DFT results

With r²SCAN+rVV10, we obtain for a surface Hf atom (bonded to 7 O, and to Cl of the adsorbate; 3.6 Å below the adsorbate-free surface's top heavy atom) beside intact adsorbed WCl6 on amorphous HfO₂ bearing 6.7 OH groups per square nanometer (surface coverage 0.84 nm⁻²) (remark: one small patch, and a learned potential made the glass; at best metastable, as a reacted form is lower; a bond of the surface opens) a shortest bond length Hf-O of 2.05 Å, a longest bond length Hf-O of 2.41 Å and a bond length Hf-Cl (to the adsorbate) of 2.98 Å.